Computed values

We ran DFT (LDA) on a neutral hydrogen interstitial in B6 Mg2 Mn1 (C2/m, No. 12) (27-atom cell) and found that its density of states within about 0.4 eV of the Fermi level is 0.285 states/eV per atom, its spin polarisation near the Fermi level is 6.55 %, its net spin moment of the cell is 7.767 μB and its largest spin moment on one atom is 2.778 μB.
We ran RPBE on the (110) face of Hf1 Pt1 S2 Se2 (Imm2, No. 44) (15.8 Å film) (remark: doubtful: it includes the strain energy of another functional's geometry) and found that its surface energy is 0.37 J/m2.
We ran DFT-r2SCAN on C2 Hf1 N6 Zr7 (Pm, No. 6) and found that its mean distance from Hf to its 6 nearest neighbours is 2.252 Å and its mean distance from Zr to its 6 nearest neighbours is 2.314 Å.
We ran DFT (LDA) on silicon at the aluminum position in a sheet of aluminum trichloride (1 in 8) (remark: doubtful: it includes the strain energy of another functional's geometry) and found that its substitution energy is 3.51 eV.